DFT results

| Compound | System | Method | Result |
|---|---|---|---|
| GaSb | film with its surfaces parallel to the (110) planes, film thickness ~9 Å | revPBE | E<sub>vac</sub> − E<sub>CBM</sub> 3.7 eV |
| hexagonal close-packed Al | (11-20) slab, 15.8 Å slab | PBEsol | electronic density of states near the Fermi level (within about 0.2 eV) 0.442 states/eV per atom |